Computed values

1. LaGa6 (P4/mmm), (101) surface: r2SCAN surface energy 0.8 J/m²
2. Tl4SrPbTi2S8 (110) (P2), differently terminated: r²SCAN+rVV10 surface energy 0.3 J/m²
3. Sr2Ir (Fm-3m), (211) surface: r2SCAN surface energy 0.5 J/m²
4. NdCuSb2 (113) (P4/nmm): r2SCAN surface energy 0.8 J/m²